Simulation summary

When AcHCl2 [#11] is calculated with DFT (r2SCAN), the effective electron mass in the b direction is 0.85 mₑ, the effective electron mass in the c direction is 2.3 mₑ and the me* (⊥ bc) is 21 mₑ.